First-principles data

GGA-PBEsol run on VMoO5 in P4/n finished: theoretical minimum vertical gap between the valence and conduction bands = 0.41 eV; vs measured: optical gap = 0.9 eV (direct allowed extrapolation, lower of two edges, photoacoustic spectroscopy)
HSE06 hybrid DFT run on Rb4Ge(P2S6)2 in C2/c, No. 15, geometry optimized at the r²SCAN+rVV10 level finished: theoretical minimum vertical gap between the valence and conduction bands = 3.20 eV
HSE06 hybrid DFT run on BaEu2ZnO5 in Pnma finished: theoretical minimum vertical gap between the valence and conduction bands = 3.13 eV
DD-RSH-CAM with spin-orbit coupling run on K2NiF4-type Ba2ZrS4, geometry optimized at the r²SCAN+rVV10 level finished: theoretical minimum vertical gap between the valence and conduction bands = 1.87 eV